- TiNbSi4 [Amm2], -1.5% uniaxial strain along [001]: PET-OMat-S (machine-learned potential) energy relative to the unstrained cell 1.807 meV/atom, uniaxial stress, positive in tension -2.646 GPa